First-principles data

* the aqueous cleavage of the Si-O bond of Si(OSi(OH)3)(OH)2-OSi(OH)3 (a cluster model of SiO2) by HF2⁻, 3 further explicit waters, etchant at 1 mol/L, associative path: r2SCAN-D4/SMD//B3LYP-D4 (remark: this method missed its lab check; the change with temperature is unreliable) log10 of the Eyring rate constant per bond (s⁻¹) at 80 °C and 1 M etchant 6.4
* aqueous cleavage of the Si-N bond of SiF3-N(SiH3)2 (a cluster model of silicon nitride) by water (helped by NH4⁺), 3 further explicit waters, etchant at 1 mol/L, associative path: LC-ωPBE-D3(BJ)/SMD//B3LYP-D4 (remark: this method missed its lab check; the change with temperature is unreliable; ωB97M-V's Si-N barriers are far below those from measured etch rates) log10 of the Eyring rate constant per bond (s⁻¹) at 80 °C and 1 M etchant 5.1
* wet-etch reaction in which aqueous HF2⁻ breaks the Si-Si bond of silicon modeled as a Si(SiH3)(OH)F-SiH3 cluster, 3 further explicit waters, etchant at 1 mol/L, associative path: DLPNO-CCSD(T)/CBS//B3LYP-D4 plus ωB97M-V/SMD solvation (remark: this method missed its lab check; the change with temperature is unreliable) log10 of the Eyring rate constant per bond (s⁻¹) at 80 °C and 1 M etchant 2.1
* aqueous cleavage of the Si-Si bond of SiH-Si at a corner of a ten-atom cage cut from silicon and capped with H, as on a (111) face (a cluster model of silicon) by water, 3 further explicit waters, in pure water, associative path: ωB97M-V/C-PCM//B3LYP-D4 (remark: this method missed its lab check; the change with temperature is unreliable) log₁₀(k_TST/s⁻¹) per bond (pure H₂O, 80 °C) -10.9, log₁₀(k_TST/s⁻¹) per bond (pure H₂O, 160 °C) -8.0
* the aqueous cleavage of the Si-N bond of Si(NH2)2F-NHSiH3 (a cluster model of silicon nitride) by H3PO4 with H3O⁺, 3 further explicit waters, etchant at 1 mol/L, its parts already together, associative path: ωB97M-V/C-PCM//B3LYP-D4 (remark: this method missed its lab check; the change with temperature is unreliable; probably overstates the barrier, as another protonated group would leave first; ωB97M-V's Si-N barriers are far below those from measured etch rates) log₁₀(k_TST/s⁻¹) per bond (80 °C, [preassociated etchant] = 1 M) 5.4, log₁₀(k_TST/s⁻¹) per bond (160 °C, [preassociated etchant] = 1 M) 6.8
* aqueous-phase Si–C scission by HF2⁻ in the Si(OH)3-CH2SiH3 cluster model of SiC or SiCO, 1 further explicit water, etchant at 1 mol/L, associative path: r2SCAN-D4/SMD//B3LYP-D4 (remark: this method missed its lab check; the change with temperature is unreliable; B3LYP-D4 and ωB97M-V disagree, so the saddle may be misplaced; with so few waters the separated reactants lie too high, so the etchant seems too reactive) log10 of the Eyring rate constant per bond (s⁻¹) at 80 °C and 1 M etchant -6.6
* aqueous F⁻ attack on cluster-modeled low-k organosilicate (SiF3-CH3) with Si-C bond rupture, 3 further explicit waters, etchant at 1 mol/L, associative path: PBE0-D3(BJ)/SMD//B3LYP-D4 (remark: this method missed its lab check; the change with temperature is unreliable) log10 of the Eyring rate constant per bond (s⁻¹) at 80 °C and 1 M etchant -7.4
* attack by two HF(aq) on the SiN_x model cluster Si(NHSiH3)2F-NHSiH3 with rupture of the Si–N bond, 3 further explicit waters, etchant at 1 mol/L, its parts already together, associative path: ωB97M-V/C-PCM//B3LYP-D4 (remark: this method missed its lab check; the change with temperature is unreliable; ωB97M-V's Si-N barriers are far below those from measured etch rates) log₁₀(k_TST/s⁻¹) per bond (80 °C, [preassociated etchant] = 1 M) 3.9
* Ge–Ge bond oxidation in Ge(GeH3)(OH)2-GeH3 (a germanium cluster model) by HOCl in aqueous solution, 3 further explicit waters, etchant at 1 mol/L, multistep oxidation: LC-ωPBE-D3(BJ)/SMD//B3LYP-D4 (remark: this method missed its lab check; the change with temperature is unreliable; B3LYP-D4 and ωB97M-V disagree, so the saddle may be misplaced; ωB97M-V's barriers for Ge and SiGe are far above those from measured etch rates) log10 of the Eyring rate constant per bond (s⁻¹) at 80 °C and 1 M etchant -8.0
* reaction of the OH⁻ ion with GeH(SiH3)F-H (a cluster model of SiGe) in water that breaks the Ge-H bond, 3 further explicit waters, etchant at 1 mol/L, associative path: LC-ωPBE-D3(BJ)/SMD//B3LYP-D4 (remark: this method missed its lab check; the change with temperature is unreliable; ωB97M-V's barriers for Ge and SiGe are far above those from measured etch rates) log10 of the Eyring rate constant per bond (s⁻¹) at 80 °C and 1 M etchant -3.0
* Ge-Si bond-breaking step in wet etching of SiGe (modeled by the GeH(GeH3)2-SiH3 cluster) by liquid water, 3 further explicit waters, in pure water, direct path with no adduct: LC-ωPBE-D3(BJ)/SMD//B3LYP-D4 (remark: this method missed its lab check; the change with temperature is unreliable; ωB97M-V's barriers for Ge and SiGe are far above those from measured etch rates) log₁₀(k_TST/s⁻¹) per bond (pure H₂O, 80 °C) -20.2, log₁₀(k_TST/s⁻¹) per bond (pure H₂O, 160 °C) -15.4
* the aqueous cleavage of the Si-O bond of Si(OSiH3)2(OH)-OSiH3 (a cluster model of SiO2) by F⁻, 3 further explicit waters, etchant at 1 mol/L, associative path: r2SCAN-D4/SMD//B3LYP-D4 (remark: this method missed its lab check; the change with temperature is unreliable) log10 of the Eyring rate constant per bond (s⁻¹) at 80 °C and 1 M etchant 1.4
* aqueous cleavage of the B-O bond of [B(OH)3-OSiH3]⁻ (a cluster model of borosilicate glass) by F⁻, 3 further explicit waters, etchant at 1 mol/L, dissociative path: ωB97M-V/C-PCM//B3LYP-D4 (remark: this method missed its lab check; the change with temperature is unreliable; continuum solvation is poor at so high a charge) log10 of the Eyring rate constant per bond (s⁻¹) at 80 °C and 1 M etchant 3.0
* aqueous cleavage of the Si-O bond of Si(OH)3-OSO2OH (a cluster model of SiO2 in sulfuric acid) by water, 3 further explicit waters, in pure water, associative path: LC-ωPBE-D3(BJ)/SMD//B3LYP-D4 (remark: this method missed its lab check; the change with temperature is unreliable) log₁₀(k_TST/s⁻¹) per bond (pure H₂O, 80 °C) 7.4, log₁₀(k_TST/s⁻¹) per bond (pure H₂O, 160 °C) 8.3
* the aqueous cleavage of the Si-O bond of Si(OH)-O at a corner of the cage Si4O6, whose other corners bear H (a cluster model of SiO2) by HF with H3O⁺, 3 further explicit waters, etchant at 1 mol/L, its parts already together, associative path: ωB97M-V/C-PCM//B3LYP-D4 (remark: this method missed its lab check; the change with temperature is unreliable) log₁₀(k_TST/s⁻¹) per bond (80 °C, [preassociated etchant] = 1 M) 1.7
* aqueous cleavage of the Si-O bond of Si(OSiH3)2(CH3)-OSiH3 (a cluster model of a low-k organosilicate) by acetic acid, 3 further explicit waters, etchant at 1 mol/L, direct path with no adduct: LC-ωPBE-D3(BJ)/SMD//B3LYP-D4 (remark: this method missed its lab check; the change with temperature is unreliable) log10 of the Eyring rate constant per bond (s⁻¹) at 80 °C and 1 M etchant -2.8
* Si-C bond-breaking step in wet etching of low-k SiCOH (modeled by the Si(CH3)2(OH)-CH3 cluster) by aqueous HF2⁻, 3 further explicit waters, etchant at 1 mol/L, direct path with no adduct: r2SCAN-D4/SMD//B3LYP-D4 (remark: this method missed its lab check; the change with temperature is unreliable; B3LYP-D4 and ωB97M-V disagree, so the saddle may be misplaced) log10 of the Eyring rate constant per bond (s⁻¹) at 80 °C and 1 M etchant -11.1
* reaction of the SiO2 model cluster Si(OSiH3)3-OH with HF2⁻ and NH4⁺ in water that breaks the Si–O bond, 3 further explicit waters, etchant at 1 mol/L, its parts already together, associative path: LC-ωPBE-D3(BJ)/SMD//B3LYP-D4 (remark: this method missed its lab check; the change with temperature is unreliable) log₁₀(k_TST/s⁻¹) per bond (80 °C, [preassociated etchant] = 1 M) 2.8
* aqueous cleavage of the Hf-O bond of Hf(OH)3-OTi(OH)3 (a cluster model of doped or mixed HfO2) by HCl, 3 further explicit waters, etchant at 1 mol/L, its parts already together, a path on which the metal first binds the new group: LC-ωPBE-D3(BJ)/SMD//B3LYP-D4 (remark: this method missed its lab check; the change with temperature is unreliable; the metal has fewer neighbors than in many solids, so may react far more easily than its film; the metal may hold too few waters; ωB97M-V's barriers on metals are below measured ones; forms with a further bridge, which can be much lower, were left out) log₁₀(k_TST/s⁻¹) per bond (80 °C, [preassociated etchant] = 1 M) 1.1
* HF-induced Ge–H bond rupture in GeH3-H in aqueous media, 3 further explicit waters, etchant at 1 mol/L, direct path with no adduct: r2SCAN-D4/SMD//B3LYP-D4 (remark: this method missed its lab check; the change with temperature is unreliable; ωB97M-V's barriers for Ge and SiGe are far above those from measured etch rates) log10 of the Eyring rate constant per bond (s⁻¹) at 80 °C and 1 M etchant -6.8
* the aqueous cleavage of the Si-Si bond of Si(OH)-Si at a corner of a ten-atom cage cut from silicon and capped with H, as on a (111) face (a cluster model of silicon) by HF2⁻, 3 further explicit waters, etchant at 1 mol/L, associative path: PBE0-D3(BJ)/SMD//B3LYP-D4 (remark: this method missed its lab check; the change with temperature is unreliable) log10 of the Eyring rate constant per bond (s⁻¹) at 80 °C and 1 M etchant -0.2
* Ge–O bond cleavage in GeF3-OSiH3 (a cluster model of SiGe oxide) by H3PO4 in aqueous solution, 3 further explicit waters, etchant at 1 mol/L, associative path: ωB97M-V/C-PCM//B3LYP-D4 (remark: this method missed its lab check; the change with temperature is unreliable) log10 of the Eyring rate constant per bond (s⁻¹) at 80 °C and 1 M etchant 4.2, log10 of the Eyring rate constant per bond (s⁻¹) at 160 °C and 1 M etchant 4.8
* Si–O bond cleavage in Si(OH)2F-OSi(OH)3 (a cluster model of SiO2) by H2F3⁻ in aqueous solution, 3 further explicit waters, etchant at 1 mol/L, associative path: ωB97M-V/C-PCM//B3LYP-D4 (remark: this method missed its lab check; the change with temperature is unreliable) log10 of the Eyring rate constant per bond (s⁻¹) at 80 °C and 1 M etchant 6.9
* the aqueous oxidation of the Si-H bond of Si(SiH3)(NH2)(OH)-H (a cluster model of silicon with nitrogen) by peracetic acid, 3 further explicit waters, etchant at 1 mol/L, multistep oxidation: LC-ωPBE-D3(BJ)/SMD//B3LYP-D4 (remark: this method missed its lab check; the change with temperature is unreliable; probably overstates the barrier, as another protonated group would leave first) log10 of the Eyring rate constant per bond (s⁻¹) at 80 °C and 1 M etchant 2.1